Calculated properties

| Crystal | Symmetry | measured | Method | Calculated electronic band gap [eV] |
|---|---|---|---|---|
| corundum-type In2O3 | R-3c | optical gap = 3.7 eV (corundum (α)) | r²SCAN+D3(BJ) | 1.9 |
| Ge5SSe2Te2 | Cm, No. 8 | - | HSE06@PBE | 0.5 |